Ga2O3 in the amorphous state, one Ar atom | r2SCAN on r2SCAN+rVV10 geometries (remark: not checked against measurements; a learned potential made the glass; in some cells a lower path may be missing, or the top is approximate, as no saddle converged, or one of the path's saddles is unconfirmed, so the barrier may be too low, or what the saddle joins is unconfirmed) | barrier to permeation (highest point of the easiest path through the glass, relative to the free gas, median over 5 cells): 4.39 eV | barrier to diffusion (highest point of the easiest path through the glass, relative to the lowest site, median over 5 cells): 3.28 eV
SnO2 in the amorphous state, one He atom, at one cell's bottleneck, in a ring of 5 Sn and 5 O atoms, centred 1.83 Å from the nearest atom of the undisturbed glass, closest contact He to O 2.13 Å | PBE0-D3(BJ) on r2SCAN+rVV10 geometries (remark: not checked against measurements; a learned potential made the glass) | barrier to permeation (highest point of the easiest path through the glass, relative to the free gas): 1.08 eV | barrier to diffusion (highest point of the easiest path through the glass, relative to the lowest site): 0.95 eV
LaAlO3 in the amorphous state, one Ar atom, at one cell's bottleneck, in a ring of 1 Al, 4 La and 5 O atoms, centred 1.65 Å from the nearest atom of the undisturbed glass, closest contact Ar to O 2.60 Å | r2SCAN+rVV10 (remark: not checked against measurements; a learned potential made the glass; bonds of the glass change) | barrier to permeation (highest point of the easiest path through the glass, relative to the free gas): 2.62 eV | barrier to diffusion (highest point of the easiest path through the glass, relative to the lowest site): 1.82 eV | zero-point correction to the barrier to permeation: 0.03 eV
TiSi2O6 in the amorphous state, one HCl molecule, at one cell's bottleneck, in a ring of 3 Ti, 3 Si and 6 O atoms, centred 2.05 Å from the nearest atom of the undisturbed glass, closest contact H to O 2.16 Å | rev-vdW-DF2 on r2SCAN+rVV10 geometries (remark: not checked against measurements; a learned potential made the glass; for the intact gas, which may also react with the glass) | barrier to permeation (highest point of the easiest path through the glass, relative to the free gas): 1.65 eV | barrier to diffusion (highest point of the easiest path through the glass, relative to the lowest site): 2.06 eV
Ta3N5 in the amorphous state, one Ar atom, at one cell's bottleneck, in a ring of 5 Ta and 5 N atoms, centred 1.78 Å from the nearest atom of the undisturbed glass, closest contact Ar to N 2.44 Å | r2SCAN on r2SCAN+rVV10 geometries (remark: not checked against measurements; a learned potential made the glass; bonds of the glass change; a lower path may be missing) | barrier to permeation (highest point of the easiest path through the glass, relative to the free gas): 6.05 eV
normal-density amorphous SiO2 generated by bond switching, one HCl molecule, at one cell's bottleneck, in a ring of 7 Si and 7 O atoms, centred 2.36 Å from the nearest atom of the undisturbed glass, closest contact H to O 1.47 Å | PBE0-D3(BJ) on r2SCAN+rVV10 geometries (remark: not checked against measurements; the glass is a bond-switching model) | barrier to permeation (highest point of the easiest path through the glass, relative to the free gas): 1.02 eV | barrier to diffusion (highest point of the easiest path through the glass, relative to the lowest site): 1.39 eV
HfO2 in the amorphous state, one triplet O2 molecule, at one cell's bottleneck, in a ring of 4 Hf and 4 O atoms, centred 1.64 Å from the nearest atom of the undisturbed glass, closest contact O to O 2.11 Å | r2SCAN+rVV10 (remark: not checked against measurements; a learned potential made the glass; bonds of the glass change; the search can miss sites where the gas takes an electron or reacts; for the intact gas, which may also react with the glass; the gas is partly an ion, which semilocal DFT favours; some of the gas's spin passes to the glass; a lower path may be missing) | barrier to permeation (highest point of the easiest path through the glass, relative to the free gas): 2.96 eV | barrier to diffusion (highest point of the easiest path through the glass, relative to the lowest site): 2.11 eV | zero-point correction to the barrier to permeation: 0.05 eV
amorphous SiO_x network with stoichiometry x = 1.75 (represented by Si40O70), one He atom, at one cell's bottleneck, in a ring of 7 Si and 6 O atoms, centred 2.45 Å from the nearest atom of the undisturbed glass, closest contact He to O 2.52 Å | rev-vdW-DF2 on r2SCAN+rVV10 geometries (remark: not checked against measurements; the glass is a bond-switching model) | barrier to permeation (highest point of the easiest path through the glass, relative to the free gas): 0.09 eV | barrier to diffusion (highest point of the easiest path through the glass, relative to the lowest site): 0.14 eV